With optPBE-vdW, we obtain for a (110) slab of V5Sb4 [I4/m, No. 87] (6.9 Å thick) a DOS within ~0.2 eV of E_F of 0.679 states/eV per atom.
With DFT (LDA), we obtain for a (11-20) slab of ordered In0.2Ga0.8P [R3m, No. 160] (3.9 Å thick) an ionization potential (IP) of 5.57 eV.